At the optB88-vdW//rev-vdW-DF2 level, the reaction AlH3I* + Cu* → AlH2I* + CuH* on Al-terminated θ-CuAl2(001) (remark: this method puts whole depositions too far uphill; the surface itself rearranges) shows an energy change of the surface reaction, each species adsorbed on its own of 0.12 eV.
According to ωB97M-V//r2SCAN+rVV10, the etch step (*Si)SiF3 + HCl(g) → *SiH + SiClF3(g) (HCl breaking the last Si-Si back bond; once the site has reacted with 2 HF) on H-terminated Si(111) with one H per top-layer Si atom (1.15 nm² slab cell) (remark: not checked against measurements; other bonds change too; the product probably lies well above its usual form) has a reaction energy at infinite separation of both reactants and products of -0.41 eV.
At the optB88-vdW//rev-vdW-DF2 level, the reaction Ru(C2H5)Cp(CO)2* → Ru(C2H5)Cp(CO)* + CO* on Ru(10-11) (remark: this method puts whole depositions too far uphill; a bond is so stretched that an adsorbate may be little more than its pieces) shows an energy change of the surface reaction, each species adsorbed on its own of -1.33 eV.
According to r2SCAN+rVV10, the reaction O-H* + (O)2TaCl3* → (O)3TaCl2* + HCl (later ligand exchange; following O-H* + TaCl5 → O-TaCl4* + HCl and then O-H* + O-TaCl4* → (O)2TaCl3* + HCl; the grafted Ta is bonded to two O of the surface) on a-SiO2 surface, OH coverage 4.1 nm⁻² (in-plane supercell area 1.45 nm²) (remark: not checked against measurements; may be largely strain; one patch of a glass that a learned potential made) has a reaction energy including product desorption of 0.93 eV, an energy of reaction to the adsorbed products (desorption not included) of 0.65 eV and a desorption energy of the gaseous product of 0.28 eV.